- Si vacancy with added H near the interface of nitrided SiO2 on 4H-SiC(11-20), d = 2.2 Å into 4H-SiC from interface 1: HISS (remark: one site in one model; the passivant doesn't stay bonded at the defect; the defect moves or rebonds away from this site; includes a wider rearrangement of the stack; its rebonding leaves an atom further out short of a bond; its depth differs with its charge; the same calculation in HSE06 missed its lab check) defect level (+3/+2) above E_V of 4H-SiC 0.93 eV